First-principles data

| Crystal | Case | Functional | Remark | Nearest-neighbor Sr-F distance (charge state 0) [Å] | off-center displacement of Sr (charge state 0) [Å] |
|---|---|---|---|---|---|
| sellaite (F2Mg) | strontium on the magnesium site (Sr_Mg) | HSE06 | this charge state isn't settled | 2.25 | 0.02 |